At the r2SCAN+D3(BJ) level, trigonal SrZnO<sub>2</sub> (P3<sub>1</sub>21, trigonal) (remark: without LO-TO splitting) shows a highest optical phonon frequency at Γ of 652 1/cm.